compound  space group  case  functional  band gap used in the calculation (HSE06 with spin-orbit coupling) [eV]
Sc2GeI2  R-3m  -  r²SCAN's bands fitted to HSE06's (with spin-orbit coupling)  0.26
SrBiO3  No. 146  -  r²SCAN's bands fitted to HSE06's (with spin-orbit coupling)  2.90
CuCdGaS3  No. 8  -  r²SCAN's bands fitted to HSE06's (with spin-orbit coupling)  1.41
Zn2GaO2N  No. 36  -  r²SCAN's bands fitted to HSE06's (with spin-orbit coupling)  2.63
Li2MgSiS4  No. 31  -  r²SCAN's bands fitted to HSE06's (with spin-orbit coupling)  4.49
Rb2Sn2S3  No. 14  temperature: 600, bands: hse06, carriers: holes, doping: 19  r²SCAN's bands fitted to HSE06's (with spin-orbit coupling)  2.47
CdAlSbSe  No. 24  temperature: 600, bands: hse06, carriers: holes, doping: 19  r²SCAN's bands fitted to HSE06's (with spin-orbit coupling)  1.18
Cd2Ge2AsP3  No. 5  -  r²SCAN's bands fitted to HSE06's (with spin-orbit coupling)  1.34
MgTeO4  P2/c  temperature: 900, bands: hse06, carriers: holes, doping: 19  r²SCAN's bands fitted to HSE06's (with spin-orbit coupling)  3.65
BiInS3  No. 62  temperature: 600, bands: hse06, carriers: holes, doping: 19  r²SCAN's bands fitted to HSE06's (with spin-orbit coupling)  1.83
MgCdSn2As4  No. 82  -  r²SCAN's bands fitted to HSE06's (with spin-orbit coupling)  0.80
Cu2MgSiS4  No. 31  -  r²SCAN's bands fitted to HSE06's (with spin-orbit coupling)  3.07